{"formula": "Sr2RuTiO6", "sg": "P4/mmm, no. 123", "xc": "GGA-PBE", "remark": "doubtful", "total magnetic moment per atom [μ_B/atom]": 0.07}
{"formula": "Ca3NCl3", "sg": "Pm-3m, no. 221", "case": "at 1 GPa", "xc": "GGA-PBEsol", "average volume per atom [Å3/atom]": 21.2}
{"formula": "PdPt3", "sg": "P4/mmm, no. 123", "case": "on the lattice of PdNi3", "xc": "GGA-PBEsol", "N(E) within ~0.2 eV of E_F [states/eV per atom]": 1.119, "mean Fermi speed [10⁵ m/s]": 4.928, "isotropically averaged Drude plasma energy [eV]": 10.48, "in-plane Drude plasma frequency [eV]": 10.55, "c-axis Drude plasma frequency [eV]": 10.34, "product of resistivity and electron mean free path, averaged over directions [10⁻¹⁶ Ω m²]": 3.335}
{"formula": "TiSi2O6", "sg": "C2, no. 5", "case": "+1.5% biaxial strain in the (001) plane, other dimensions held", "xc": "rigid-ion Morse (force field)", "strain-induced change in total energy [meV atom⁻¹]": 1.356, "average in-plane stress (tensile positive) [GPa]": 1.006}
{"formula": "K2TaNbO6", "sg": "Pm", "case": "+1.5% uniaxial strain along [001]", "xc": "GGA-PBEsol", "calculated E_g (direct) [eV]": 2.501}
{"formula": "In4NPAs2", "sg": "Cm, no. 8", "case": "+1.6% biaxial strain in the (001) plane", "xc": "GGA-PBEsol", "longest As–neighbour distance in the first coordination sphere [Å]": 2.682, "(001) out-of-plane strain [%]": -1.765}
{"formula": "Pb3HfSn2O9", "sg": "Cmmm, no. 65", "xc": "DFT-LDA", "remark": "doubtful", "m_e* [m₀]": 0.29}
{"formula": "MnCo2Ni", "sg": "P4mm, no. 99", "xc": "WC", "total magnetic moment per atom [μ_B/atom]": 1.10}
{"formula": "GeSi2", "sg": "P3m1", "xc": "PET-OMat-S (machine-learned potential)", "average volume per atom [Å3/atom]": 21.4}
{"formula": "ordered Ta0.5Nb0.5C", "sg": "R-3m, no. 166", "xc": "GGA-PBEsol", "lattice parameter a [Å]": 3.143, "lattice constant c [Å]": 15.40, "density [g/cm3]": 11.26, "average nearest-neighbor distance [Å]": 2.217, "minimum first-shell distance around Ta [Å]": 2.212, "longest Ta–neighbour distance in the first coordination sphere [Å]": 2.212}
{"formula": "SnHfS4", "case": "2D sheet", "xc": "rSCAN", "VBM depth below vacuum [eV]": 6.91}
{"formula": "MnFe6Pd", "sg": "P4/mmm, no. 123", "xc": "MACE-MPA-0 (machine-learned potential)", "Hill shear modulus [GPa]": 65.79, "E_Hill [GPa]": 172.6, "elastic tensor component C11 [GPa]": 268.3, "elastic tensor component C12 [GPa]": 54.50, "elastic tensor component C13 [GPa]": 136.4, "elastic tensor component C33 [GPa]": 184.9}
{"formula": "BiSbSeTe2", "case": "2D sheet", "xc": "r²SCAN", "remark": "doubtful", "electron affinity χ [eV]": 4.53}
{"formula": "Zn6S5Se", "sg": "P-4m2, no. 115", "xc": "PET-OMat-S (machine-learned potential)", "average volume per atom [Å3/atom]": 20.7}
{"formula": "CrMnTe2", "sg": "Imm2, no. 44", "xc": "DFT-LDA", "N(E) within ~0.2 eV of E_F [states/eV per atom]": 0.727, "spin polarization ratio near the Fermi energy [%]": 1.62, "largest single-site spin moment (m_max) [Bohr magnetons]": 3.628}
{"formula": "Li4VCO6", "sg": "C2, no. 5", "xc": "GGA-PBEsol", "heat of formation [eV atom⁻¹]": -2.04}